Mo3ReO12 (space group No. 1)
functional: r2SCAN+U, quasi-harmonic to first order
orientation-averaged CLTE at room temperature calculated with r²SCAN+U: 17.0 ×10⁻⁶ K⁻¹
r²SCAN+U average coefficient of linear thermal expansion between 300 and 1000 K: 17.9 ×10⁻⁶ K⁻¹
r2SCAN+U Grüneisen parameter γ at room temperature: 0.76
αK_T at room temperature from r²SCAN+U: 1.71 MPa/K